We ran r²SCAN+U on WO(PO4) (No. 15) and found that its formation energy is -2.31 eV per atom.
We ran DFT-r2SCAN on Ti2SbP (P63/mmc) and found that its formation energy is -1.01 eV per atom.
We ran DFT-r2SCAN on lithium orthoantimonate (No. 13) and found that its formation energy is -2.02 eV per atom.
When Rb2NaScF6 (No. 225) is calculated with DFT-r2SCAN, the formation energy is -3.59 eV per atom.
When A-type yttrium sesquioxide (No. 164) is calculated with DFT-r2SCAN, the formation energy is -3.82 eV per atom. Measurements on Y2O3 (C) find a formation enthalpy of -1905.3 kJ/mol, or -3.9494 eV/atom (298 K).
When SbO(PO4) (No. 15) is calculated with DFT-r2SCAN, the formation energy is -1.94 eV per atom.
We ran DFT-r2SCAN on SrMg4Ge3 (No. 123) and found that its formation energy is -0.46 eV per atom.
When MgNi4As2 (No. 136) is calculated with DFT-r2SCAN, the formation energy is -0.32 eV per atom.